{"compound": "VRh3", "space_group": "Pm-3m", "system": "-1.6% biaxial strain in the (001) plane", "method": "r²SCAN+rVV10", "remark": "doubtful: the average over energy may be far from the value at the Fermi level itself, and can even change the other way", "N(E) within ~0.2 eV of E_F [states/eV per atom]": 0.545}
{"compound": "Al4NP2As", "space_group": "No. 156", "method": "mBEEF", "electron effective mass [m0]": 0.20}
{"compound": "NbZrMoN2", "space_group": "No. 160", "system": "on the lattice of HfZrNbN2", "method": "r2SCAN meta-GGA", "avg. NN distance r_NN [Å]": 2.221, "average Mo-site bond length (3 nearest neighbors) [Å]": 2.161}
{"compound": "Ru9CrV2", "space_group": "No. 123", "method": "MACE-MPA-0 (machine-learned potential)", "lowest optical phonon frequency at Γ (imaginary shown as negative) [1/cm]": 90.62}